DFT results

Q: What does rev-vdW-DF2 give for the band of the O-H stretch of weakly hydrogen-bonded OH bonded to Ga and In (one mode per cell) at the reacting site after the step O-H* + Si(OEt)4 → O-Si(OEt)3* + EtOH on amorphous InGaZnO₄ slab bearing 6.9 OH per square nanometer of surface (1.2 nm² cell) (remark: such values missed their lab check in r2SCAN+rVV10; one small patch, and a learned potential made the glass; the product may have lower forms)?
A: The vibrational frequency in the harmonic approximation is 3614 cm⁻¹.

Task: estimate the r2SCAN result for an O atom (bonded to 1 In, 1 Ga and 1 Zn; 3.34 Å from the defect) at an O vacancy holding one H (charge -1; as H on metal; the missing O was bonded to 1 Ga and 3 Zn; nearest metals Ga at 1.8 Å, Zn at 2.0 Å, Zn at 2.0 Å, Zn at 2.6 Å and In at 3.3 Å) in amorphous In-Ga-Zn oxide (In:Ga:Zn = 1:3:6) (remark: such values missed their lab check; a learned potential made the glass; it may ionize in a larger cell; metals trap two of the electrons, and in HSE06 such forms are almost never as stable as charge +1).
Answer: C_Q (e²qQ/h) of ¹⁷O 4.09 MHz and asymmetry parameter of the nuclear quadrupole interaction 0.25

Q: What does PW6B95-D3(BJ)//ωB97X-D3(BJ) give for the gas-phase reaction Al(CH₃CH(CH₃)O)(CH₃)₂ + NH₂ → Al(CH₃CH(CH₂)O)(CH₃)₂ + NH₃, an abstraction?
A: The Δ_rH(298 K) is -18.9 kJ mol⁻¹.

Q: What does B3LYP-D4/C-PCM with no outer waters give for aqueous [Co(CH2N5)(CH3N5)(OH)(H2O)3]⁺ (octahedral, singlet, ligand bound by 2 ring N, protonated at ring N; ligand, in any protonation state: 5-aminotetrazolate)?
A: The shortest bond length from Co to the ligand's ring N is 1.888 Å, the longest bond length from Co to the ligand's ring N is 1.917 Å, the r(Co-OH) is 1.856 Å, the shortest Co–O_w bond distance is 1.965 Å and the length of the longest cobalt–water bond is 1.982 Å.

Q: What does RPBE//rev-vdW-DF2 give for the surface step MeCp* + O* → cyclo[C(CH₂)CHCHCHCH]* + OH* on Ir(100) (remark: the barrier may be too low, as DFT didn't follow the whole path)?
A: The E_a relative to separately adsorbed reactants is 0.72 eV.

Task: estimate the r2SCAN with HSE06 band edges result for Au_Y in cubic O₃Y₂ (on the 24d site with 6 O neighbours at a mean 2.28 Å, in the growth that favours it most, with chemical potentials relative to the elements of 0 eV for Au and -8.04 eV for Y) (remark: not checked against measurements).
Answer: charge-state -3 formation energy (E_F at the VB maximum) 13.40 eV

Q: What does PBE0-D3(BJ)/SMD//B3LYP-D4 give for HF₂⁻-mediated Zr–O bond scission in the ZrO₂ model cluster Zr(OH)₃-OZr(OH)₃ in water (4 further explicit waters, etchant at 1 mol/L, a path on which the metal first binds the new group) (remark: this method missed its lab check; includes the metal's uptake of water; the metal may hold too few waters; forms with a further bridge, which can be much lower, were left out)?
A: The ΔG_RC relative to isolated reactants (T = 25 °C) is -63.2 kJ mol⁻¹, the relative Gibbs energy of TS1 (Zr-F formation, 25 °C, separated reactants taken as zero) is -30.6 kJ mol⁻¹, the relative free energy ΔG of IM1 at 25 °C (bond still intact, new ligand other than water at the metal centre, separated reactants taken as zero) is -95.7 kJ mol⁻¹, the G(TS2) − G(separated reactants), Zr–F forming, Zr–O breaking, 25 °C is -66.4 kJ mol⁻¹, the Gibbs energy of the 2nd intermediate with respect to the infinitely separated reactants at 25 °C (bond retained, new group other than water coordinated to the metal) is -122.5 kJ mol⁻¹ and the Gibbs energy of the third transition state relative to the separated reactants (Zr-O forms and Zr-O breaks, 25 °C) is -68.9 kJ/mol.

Task: estimate the r2SCAN+rVV10//rev-vdW-DF2 result for CH₂CH₂I on Rh(111) with 5.0 preadsorbed I atoms per nm² (1.01 nm² cell) (remark: the same calculation in rev-vdW-DF2 missed its lab check on clean surfaces; an adsorbed state may be short-lived; the slab's lower magnetic state isn't used).
Answer: formation energy relative to CH₄(g), HI(g) and H₂(g) 1.68 eV

Q: What does TASK give for a Ge vacancy near the interface of SiO2 on Si0.5Ge0.5(001) strained to Si (6.2 Å into the Si0.5Ge0.5 from interface 2, at a site bonded to 2 Ge + 2 Si) (remark: one site in one model; one charge is only metastable; a nearby site is lower; a lower state of another sort isn't counted; not converged with the cell's size; the same calculation in HSE06 missed its lab check)?
A: The (-2/-3) charge transition level above the VBM of Si₀.₅Ge₀.₅ is 1.32 eV.

Task: estimate the r2SCAN+rVV10 result for a short-circuited Pd(001)/PbZr₀.₅Ti₀.₅O₃(001)/Pd(001) capacitor with a tetragonal P4mm film (16 cation planes thick, ending in (Zr,Ti)O2 below and PbO above, ordered alloy, fcc Pd strained to fit the film, single domain, polarized away from the top interface, at the interface that the polarization points away from) (remark: not checked against measurements; an interface reacted).
Answer: areal number density of film O to electrode Pd contacts 12.6 per nm², shortest distance from a film oxygen atom to an electrode palladium atom 2.24 Å, mean contact distance d(O_film–Pd_electrode) 2.24 Å, areal number density of film Pb to electrode Pd contacts 25.2 per nm², shortest distance from a film lead atom to an electrode palladium atom 3.07 Å and mean contact distance d(Pb_film–Pd_electrode) 3.07 Å

Q: What does r2SCAN give for an O atom (bonded to 3 In; 3.90 Å from the defect) at an O vacancy holding one H (charge -1; as H on metal; the missing O was bonded to 4 In; nearest metals In at 1.8 Å, In at 2.1 Å, In at 2.5 Å, In at 2.5 Å and Ga at 3.4 Å) in In-Ga-Zn oxide (amorphous, 4:1:1 metal atomic ratio) (remark: not checked against measurements; a learned potential made the glass; it may ionize in a larger cell; metals trap two of the electrons, and in HSE06 such forms are almost never as stable as charge +1; without the cell's charged background, about 0.2 eV higher per unit of positive charge; with the core hole its sign may differ)?
A: The initial-state oxygen 1s core-electron binding energy minus its mean value in the film without defects is -0.27 eV and the change in the atom's initial-state O 1s binding energy on introducing the defect is 0.02 eV.

Task: estimate the HSE06 result for Mg_Ti in anatase (O₂Ti) (net spin 2 μB at charge +2 and 1 μB at charge +1) (remark: the same atoms are lower as another defect; such energies were too low in their lab check).
Answer: vertical emission energy for radiative electron capture at charge state +2 1.65 eV

Q: What does PBEsol ΔSCF on r2SCAN+rVV10 geometries give for a C atom (bonded to O and Co, and to O of the surface) of intact adsorbed Co(CO)3(NO) on hydroxylated m-HfO₂(1̄11) with terminal and bridging OH coverages of 2.3 and 2.3 nm⁻² (coverage 0.76 per nm²) (remark: its lab check passed, but had no case like this; a bond of the surface opens; less sure, as electrons probably drifted into a level that the hole pulls down)?
A: The E_B(C 1s) (adsorbate-free surface E_vac = 0, calibrated to one experimental line) is 292.36 eV.

Task: estimate the rev-vdW-DF2 result for the V_S–W_Hf defect complex in free-standing 1L 1T-HfS₂ (remark: such values missed their lab check).
Answer: double donor level (1+/2+) above E_v 0.30 eV, double donor level (1+/2+) below E_c 0.93 eV, vacuum-referenced (+2/+1) charge transition level -6.22 eV, donor level (0/1+) above E_v 0.85 eV, donor level (0/1+) below E_c 0.37 eV and vacuum-referenced (+1/0) charge transition level -5.67 eV

Q: What does r2SCAN+rVV10 give for the reaction Mg-O + NH3 → Mg-NH2 + H-O of one molecule with one Mg-O bond in amorphous MgSiO3 (at one 1.91 Å bond picked for a low transition state, with the attacked Mg bonded to 5 O, and the leaving O to 1 Si and 2 Mg at angles of 88° and 170° to the bond) (remark: this method missed its lab check on reaction energies; a learned potential made the glass; other bonds change too; the search is unsure in glasses with a metal; the attacked bond doesn't fully break)?
A: The G(products) − G(reactants) at 25 °C with each gas at 1 bar is 0.23 eV, the G(products) − G(reactants) at 400 °C with each gas at 1 bar is 0.87 eV and the G(products) − G(reactants) at 900 °C with each gas at 1 bar is 1.66 eV.

Task: estimate the optB88-vdW on rev-vdW-DF2 geometries result for an ordered monolayer of the thiol C11H25NS (R-SH → RS* + ½ H2, R = 11-aminoundecyl) on clean Pt(111) (4.28 molecules per nm², 2 per cell) (remark: not checked against measurements).
Answer: per-molecule reaction energy ΔE_r (from the uncoated surface and gaseous reactant, ΔE_r < 0 favorable) -2.79 eV

Q: What does r2SCAN give for Mg/Mo-codoped HfO₂ in the antipolar Pbca phase, 3.12 cation% Mg and 3.12 cation% Mo (stress-free, one quasi-random Hf30MgMoO64 cell) (remark: not checked against measurements)?
A: The smallest pseudocubic lattice constant is 4.998 Å, the length of the middle pseudocubic axis is 5.059 Å and the longest pseudocubic lattice parameter is 5.219 Å.

Q: What does harmonic transition-state theory on rev-vdW-DF2 give for the elementary step CH₃N* → CH₃* + N* on the Al/Cu-terminated η2-CuAl(001) surface, with cell axes ordered b < c < a (remark: this method missed its lab check on barriers)?
A: The log10 of the forward rate constant in s⁻¹ at 200 °C is -5.4, the log10 of the forward rate constant in s⁻¹ at 300 °C is -2.0, the log10 of the forward rate constant in s⁻¹ at 400 °C is 0.4 and the log10 of the reverse rate constant in s⁻¹ at 300 °C, per site at unit coverages is -4.7.

Task: estimate the r2SCAN on HSE06 geometries result for Sb on La's site in hexagonal La2O3 (P-3m1) (charge +1, spin 1/2, about C3v symmetry, nucleus: O with 1 Sb at 1.99 Å and 3 La at 2.44 to 2.45 Å, 1.99 Å from the atom with the most spin) (remark: this charge is never the stable one; in a test radical the isotropic part was over 25% off the all-electron value).
Answer: isotropic ¹⁷O hyperfine constant A_iso 4.99 MHz and ¹⁷O anisotropic hfi parameter (A∥ − a)/2 0.14 MHz

Task: estimate the PBE0-D3(BJ)//ωB97X-D3(BJ) result for the InCl₃·(CH₃)₃CNH₂ adduct preceding gas-phase protolysis to In((CH₃)₃CNH)Cl₂ and HCl (singlet) (remark: not checked against measurements).
Answer: ΔH(298 K) relative to separated reactants -142.1 kJ mol⁻¹

Task: estimate the r2SCAN-D4/SMD//B3LYP-D4 result for the aqueous cleavage of the In-O bond of In(OH)2(H2O)-OIn(OH)2(H2O) (a cluster model of In2O3) by Cl⁻ (3 further explicit waters, etchant at 1 mol/L, a path on which the metal first binds the new group) (remark: this method missed its lab check; includes the metal's uptake of water; the metal may hold too few waters; forms with a further bridge, which can be much lower, were left out).
Answer: ΔG_RC relative to isolated reactants (T = 25 °C) -55.7 kJ mol⁻¹, relative Gibbs energy of TS1 (In-Cl formation, 25 °C, separated reactants taken as zero) -41.0 kJ mol⁻¹, ΔG(separated reactants → intermediate) at 25 °C, with the bond still intact and a new ligand other than water on the metal -72.0 kJ mol⁻¹ and Gibbs free energy of TS2 (In–O bond cleavage) relative to the separated reactants at 25 °C -34.7 kJ mol⁻¹

Q: What does r2SCAN-D4//ωB97X-D3(BJ) give for the gas-phase protolysis Sc(Me-amd)Cp2 + HCl → ScCp2Cl + HMe-amd (HMe-amd: N,N'-dimethylacetamidine, Me-amd: N,N'-dimethylacetamidinate) (remark: the same calculation in ωB97M-V missed its lab check on transition metals' reaction enthalpies)?
A: The Δ_rH(298 K) is -18.1 kJ mol⁻¹.

Q: What does r2SCAN give for a Ga atom (neighbours O at 1.83, 1.85, 1.86 and 1.88 Å; nearest metal Ga at 3.02 Å; 4.72 Å from the defect) at an O vacancy holding one H (charge 0; as H on metal; the missing O was bonded to 2 Ga and 2 Zn; nearest metals Zn at 1.8 Å, Ga at 2.1 Å, Zn at 2.6 Å, Ga at 2.8 Å and Zn at 3.1 Å) in gallium zinc oxide (amorphous, 1 Ga per 1 Zn) (remark: a learned potential made the glass; it may ionize in a larger cell; this form is never the stable one in HSE06)?
A: The N_s↑ − N_s↓ in the atom's PAW sphere is 0.006 electrons, the spin-up minus spin-down p occupancy of the atom's PAW sphere is 0.000 electrons and the net spin of d character in the atom's projector augmented-wave sphere is 0.001 electrons.

Task: estimate the LAK on r2SCAN geometries result for R3m InGaZnO₄ with Br substituted for 1.56% of the O atoms (7.7×10²⁰ cm⁻³) (crystal with Ga and Zn in separate layers, periodic array of neutral dopants, site beside 1 Ga and 3 Zn, at the undoped r2SCAN lattice, no spin-orbit coupling) (remark: the same calculation in HSE06 missed its lab check).
Answer: c-axis optical effective mass of the undoped host at the same electron density in the rigid-band approximation 0.400 m₀ and rigid-band optical mass m*_opt perpendicular to c of the undoped crystal at matched electron density 0.391 m₀

Q: What does PBEsol on rescaled r2SCAN geometries give for Cᵢ in MoN (molybdenum nitride) (Pnma, no. 62) (C takes a site of N and pushes that atom out, under 1 bar each of CH4 and H2, if no compound forms) (remark: not checked against measurements; the defect's cell may have distorted, which slightly raises its energy)?
A: The log₁₀ solubility of C (C/host atomic ratio) at 100 °C is -54.5, the log₁₀ solubility of C (C/host atomic ratio) at 400 °C is -27.8 and the log₁₀ solubility of C (C/host atomic ratio) at 800 °C is -15.2.

Q: What does HSE06-D3(BJ)//r2SCAN+rVV10 give for the reaction CH2* → CH* + H* (decomposition of an adsorbed fragment; the group's H moves to a surface Si atom that is two bonds from its site) bridging the two atoms of one dimer (Si and Si) on clean Si(001)-(2×1) apart from the reaction site (2.36 nm² cell) (remark: not checked against measurements)?
A: The energy of the products relative to the reactants is 0.78 eV and the E_rxn to the product, at the best site located is 0.70 eV.

Q: What does HSE06//r2SCAN+rVV10 give for the removal of one surface atom as SrF2(g) on SrO-ended tetragonal SrTiO₃(001) after HF adsorption at 9.9 per nm² on the bare surface (1.21 nm² cell) (remark: not checked against measurements; a rebuilt layer, which a real surface needn't reach; an upper bound)?
A: The removal energy of the most easily removed site found, with surface species providing any ligands is 3.75 eV.

Q: What does TASK on r2SCAN geometries give for GaAs (F-43m) with Hg on 6.25% of the Ga sites (1.4×10²¹ cm⁻³) (periodic array of neutral dopants, at the undoped r2SCAN lattice, no spin-orbit coupling) (remark: not checked against measurements)?
A: The E_V − E_F (undoped host with the same number of holes in jellium) is 0.362 eV.

Q: What does r2SCAN+rVV10 give for one HCl molecule on a free-standing h-BN monolayer with a pore of four hexagons fused like pyrene (16 atoms removed), each of the 10 pore-edge atoms saturated by one H (the relaxed defect's two sides differ, and one is called the upper, in its physisorption well on the upper side)?
A: The height of its centre of mass above the sheet's mid-plane is 0.65 Å, the lateral distance of the center of mass from the defect center is 0.69 Å, the angle between the line from the molecule's Cl to its H and the normal that points away from the sheet is 118 degrees, the QTAIM charge of the molecule is 0.01 e, the minimum distance between any H atom of the molecule and any H atom of the sheet is 2.56 Å and the minimum distance between Cl of the molecule and H of the sheet is 2.96 Å.

Task: estimate the ωB97M-V//ωB97X-D3(BJ) result for the product complex of the gas-phase protolysis Ru(MeCp)2 + HI → Ru(MeCp)I + MeCpH (singlet; MeCpH: 1-methylcyclopentadiene) (remark: not checked against measurements).
Answer: ΔH(298 K) relative to separated reactants 13.5 kJ mol⁻¹

Q: What does ωB97M-V/C-PCM//B3LYP-D4 give for aqueous cleavage of the Si-O bond in Si(OH)₃-OH by H2O with help from H₃PO₄ (3 further explicit waters, etchant at 1 mol/L, associative path) (remark: this method missed its lab check)?
A: The ΔG_RC relative to isolated reactants (T = 25 °C) is 15.2 kJ mol⁻¹.

Task: estimate the rev-vdW-DF2//r2SCAN+rVV10 result for the reaction O-W(NtBu)2(NMe2)* + NH2 → O-W(NtBu)2(NMeCH2)* + NH3 (hydrogen abstraction by a radical; following O-H* + W(NtBu)2(NMe2)2 → O-W(NtBu)2(NMe2)* + HNMe2; the grafted W is bonded to one O of the surface) on SiO₂(101) (α-cristobalite, 4.9 single silanols/nm²) (1.63 nm² cell) (remark: not checked against measurements; depends by tenths of an eV on whether the radical is hydrogen-bonded; depends on whether the radical takes a hydrogen bond).
Answer: energy barrier relative to the adsorbed reactants -0.03 eV, saddle-point energy relative to the reactant asymptote -0.20 eV, E_a,rev (from adsorbed products) 0.90 eV and overall E_a (max. rise from any state to a later state, incl. desorption) 0.15 eV